First-principles data

| formula | space group | system | lab value | functional | remark | result |
|---|---|---|---|---|---|---|
| CoNiIn₂ | P4/mmm | +2% biaxial strain in the (100) plane | - | DFT (LDA) | - | lattice constant c 6.308 Å; density 9.973 g/cm³; mean distance to the nearest neighbour 2.657 Å; shortest distance from Co to its first shell of neighbours 2.653 Å; longest distance from Co to its first shell of neighbours 2.653 Å; strain normal to the (100) plane -2.796 % |
| GaGe | I-4m2 | - | - | r2SCAN+SOC | - | density of states within about 0.2 eV of the Fermi level 0.424 states/eV per atom; mean Fermi velocity 11.66 10⁵ m/s |
| Zn₂SeTe | R3m | +1% uniaxial strain along [0001] | unstrained ZnSe0.5Te0.5 (alloy, F-43m): band gap 2.12 eV | RPBE | - | calculated smallest direct gap 0.709 eV |
| HfVO₄ | Pmmn | at 8 GPa | - | DFT-PBEsol | - | volume 9.6 Å³/atom |
| HfZr3O8 | C222 | +1.5% biaxial strain in the (001) plane | - | DFT-PBE | - | volume 14.7 Å³/atom |
| zinc-blende GaP | F-43m | - | Poisson's ratio 0.307 (zincblende), Knoop hardness 950 kgf/mm², or 9.32 GPa (zinc-blende), longitudinal speed of sound 6.32 km/s (298 K), transverse speed of sound 3.75 km/s, Debye temperature 456 K (zincblende) | DFT-PBE | - | Poisson's ratio (Hill average) 0.223; Vickers hardness (empirical estimate) 7.785 GPa; longitudinal speed of sound in a polycrystal 6.029 km/s; transverse speed of sound in a polycrystal 3.602 km/s; elastic Debye temperature 429.9 K |
| orthorhombic SiSe₂ | Ibam | -1.5% biaxial strain in the (001) plane | - | rev-vdW-DF2 | - | hole mass (harmonic mean over directions) 1.111 m_e |
| LiNiVO₄ | Imma | - | - | PBE+U | - | calculated gap between filled and empty bands at the mesh's k-points, which can be wider than the band gap (0 if under 0.1 eV) 2.91 eV |
| Al₅P₄Sb | Imm2 | - | - | PET-MAD-S 1.6 (machine-learned potential) | without LO-TO splitting | top optical phonon 441 cm-1 |
| HfSnO4 | Cmmm | +2% uniaxial strain along [010] | - | rSCAN | - | mean electron mass 0.36 m_e |
| Ti3Hf2C2N3 | Cm | -1.5% biaxial strain in the (010) plane | - | DFT-PBEsol | - | volume 10.3 Å³/atom |
| CoPd3Si4 | Pm | on the lattice of CoNi3Si4 | - | optB88-vdW | - | calculated band gap 0.00 eV |
| SnSiO4 | Cmmm | +0.8% uniaxial strain along [100] | - | CHGNet 0.3.0 (machine-learned potential) | - | volume 10.2 Å³/atom |
| Sr₂VGaO₅ | Ima2 | - | - | PBE+U | - | largest spin moment on one atom 1.850 μB |
| LuTaO₄ | P1 | - | - | HSEsol | doubtful: it includes the strain energy of another functional's geometry | energy relative to the P2/c order 81.04 meV/atom |
| Si₅C₇ | Cm | -0.5% biaxial strain in the (010) plane | - | SevenNet-l3i5 (machine-learned potential) | - | energy relative to the unstrained cell 0.378 meV/atom; mean in-plane stress, positive in tension -1.138 GPa |